intermetallic ScIr2Al [P4/mmm] was studied in DFT (r2SCAN), where its CIELAB lightness L* equals 79, its CIELAB red-green coordinate a* equals -5, its b* (CIELAB color) equals 10 and its metric chroma C*ab equals 11. NdRhGe2 (neodymium rhodium germanide) [Cmcm] was studied in DFT (r2SCAN), where its CIELAB lightness L* equals 74, its CIELAB red-green coordinate a* equals 2, its b* (CIELAB color) equals 9 and its metric chroma C*ab equals 9. Within DFT (r2SCAN), intermetallic Rh2TiAl [Fm-3m] is found to have a CIELAB lightness L* of 72, a CIELAB red-green coordinate a* of 6, a b* (CIELAB color) of -1 and a metric chroma C*ab of 6. Within DFT (r2SCAN), intermetallic V2CrFe [P4/mmm] is found to have a CIELAB lightness L* of 78, a CIELAB red-green coordinate a* of 0.00, a b* (CIELAB color) of -2 and a metric chroma C*ab of 2. Within DFT (r2SCAN), intermetallic Pd4Pt4Ag [I4/mmm] is found to have a CIELAB lightness L* of 88, a CIELAB red-green coordinate a* of 1, a b* (CIELAB color) of 4 and a metric chroma C*ab of 4. intermetallic HfVPt6 [P4/mmm] was studied in DFT (r2SCAN), where its CIELAB lightness L* equals 81, its CIELAB red-green coordinate a* equals -1, its b* (CIELAB color) equals -1 and its metric chroma C*ab equals 1. Within DFT (r2SCAN), LuPtGe [Pnma] is found to have a CIELAB lightness L* of 72, a CIELAB red-green coordinate a* of -2, a b* (CIELAB color) of 3 and a metric chroma C*ab of 4. Within DFT (r2SCAN), intermetallic ScCu2Al2 [I4/mmm] is found to have a CIELAB lightness L* of 78, a CIELAB red-green coordinate a* of 2, a b* (CIELAB color) of 4 and a metric chroma C*ab of 5. Within DFT (r2SCAN), CaCuZn2 [R3m] is found to have a CIELAB lightness L* of 83, a CIELAB red-green coordinate a* of 2, a b* (CIELAB color) of 1 and a metric chroma C*ab of 2. Within DFT (r2SCAN), SrIr2Al9 [P6/mmm] is found to have a CIELAB lightness L* of 81, a CIELAB red-green coordinate a* of -4, a b* (CIELAB color) of -2 and a metric chroma C*ab of 5. Within DFT (r2SCAN), Hf2Ni4AlSi3 [P-4m2] is found to have a CIELAB lightness L* of 72, a CIELAB red-green coordinate a* of 0.00, a b* (CIELAB color) of 1 and a metric chroma C*ab of 1. Within DFT (r2SCAN), intermetallic Ba2Ag3In2 [Cmcm] is found to have a CIELAB lightness L* of 79, a CIELAB red-green coordinate a* of -1, a b* (CIELAB color) of -1 and a metric chroma C*ab of 1. intermetallic Ca2PtAu [Amm2] was studied in DFT (r2SCAN), where its CIELAB lightness L* equals 76, its CIELAB red-green coordinate a* equals -3, its b* (CIELAB color) equals 4 and its metric chroma C*ab equals 5. intermetallic Sc3Pd4Cu [R-3m] was studied in DFT (r2SCAN), where its CIELAB lightness L* equals 69, its CIELAB red-green coordinate a* equals 1, its b* (CIELAB color) equals 4 and its metric chroma C*ab equals 4. Within DFT (r2SCAN), Sr2ZnGe2Si [P63/mmc] is found to have a CIELAB lightness L* of 76, a CIELAB red-green coordinate a* of 1, a b* (CIELAB color) of 4 and a metric chroma C*ab of 4. Within DFT (r2SCAN), intermetallic Cr5Os [P4/mmm] is found to have a CIELAB lightness L* of 81, a CIELAB red-green coordinate a* of 0.00, a b* (CIELAB color) of 0.00 and a metric chroma C*ab of 1. Nb3CuN (niobium copper nitride) [Cmcm] was studied in DFT (r2SCAN), where its CIELAB lightness L* equals 80, its CIELAB red-green coordinate a* equals 0.00, its b* (CIELAB color) equals 3 and its metric chroma C*ab equals 3. intermetallic ZrAuAl2 [Cmcm] was studied in DFT (r2SCAN), where its CIELAB lightness L* equals 77, its CIELAB red-green coordinate a* equals 1, its b* (CIELAB color) equals 0.00 and its metric chroma C*ab equals 1. Within DFT (r2SCAN), intermetallic TaRh5Ga4 [P4/mmm] is found to have a CIELAB lightness L* of 76, a CIELAB red-green coordinate a* of 0.00, a b* (CIELAB color) of 3 and a metric chroma C*ab of 3. Within DFT (r2SCAN), ZrZn2Ge (zirconium zinc germanide) [I4/mmm] is found to have a CIELAB lightness L* of 79, a CIELAB red-green coordinate a* of 0.00, a b* (CIELAB color) of 2 and a metric chroma C*ab of 2. Within DFT (r2SCAN), intermetallic SrIrCuAl5 [Imm2] is found to have a CIELAB lightness L* of 81, a CIELAB red-green coordinate a* of 3, a b* (CIELAB color) of 3 and a metric chroma C*ab of 4. Within DFT (r2SCAN), Pd3GaSb [P21/m] is found to have a CIELAB lightness L* of 80, a CIELAB red-green coordinate a* of 1, a b* (CIELAB color) of 5 and a metric chroma C*ab of 5. intermetallic PtCu2Au [Pmmm] was studied in DFT (r2SCAN), where its CIELAB lightness L* equals 83, its CIELAB red-green coordinate a* equals 0.00, its b* (CIELAB color) equals 5 and its metric chroma C*ab equals 5. La3NiPd [P21/m] was studied in DFT (r2SCAN), where its CIELAB lightness L* equals 81, its CIELAB red-green coordinate a* equals -1, its b* (CIELAB color) equals 6 and its metric chroma C*ab equals 6.